DFT results

compound & symmetry & case & experiment & method & remark & result \\
\hline
fcc lanthanum & - & substitutional Li (LiLa), substitution level 1/27 & - & r2SCAN & doubtful: the cells may differ in a second way, such as a distortion that only some of them made, so their differences needn't come from the stated change & mean density of states in a window of roughly ±0.4 eV centred on E_F 1.487 states/eV per atom \\
C3 Nb2 Ta1 & P2/m, monoclinic & Ti substituting for Ta (TiTa), substitution level 1/4 & - & r2SCAN+SOC & - & mean density of states in a window of roughly ±0.4 eV centred on E_F 0.335 states/eV per atom \\
Al2 Ir1 Li1 & Fm-3m, cubic & - & - & PBEsol & - & mean density of states in a window of roughly ±0.4 eV centred on E_F 0.373 states/eV per atom \\
half-Heusler MnPtSb & - & - & ordered moment = 4.02 μB (half-Heusler, for Mn, spin moment only, XMCD sum rules) & PBEsol & - & mean density of states in a window of roughly ±0.4 eV centred on E_F 0.314 states/eV per atom; spin polarization P close to the Fermi level 66.92 %; largest on-site spin moment 3.763 μB \\
C1 N1 Nb1 Zr1 & P4/mmm, tetragonal & neutral vacancy on the N sublattice (VN), calculated in a cell of 32 atoms & - & PBEsol & - & mean density of states in a window of roughly ±0.4 eV centred on E_F 0.373 states/eV per atom \\
Co2Ni2SiGe & Pm & - & - & PBE & - & mean density of states in a window of roughly ±0.4 eV centred on E_F 0.742 states/eV per atom; spin polarization P close to the Fermi level -22.31 %; largest on-site spin moment 0.581 μB \\
A15 triniobium aluminide & Pm-3n, cubic & Zr substituting for Nb (ZrNb), 8.33% Zr doping & - & PBEsol & doubtful: the average over energy may be far from the value at the Fermi level itself, and can even change the other way & mean density of states in a window of roughly ±0.4 eV centred on E_F 1.271 states/eV per atom \\
Hf3TaW2N6 & P-6 & - & - & r2SCAN & - & mean density of states in a window of roughly ±0.4 eV centred on E_F 0.165 states/eV per atom \\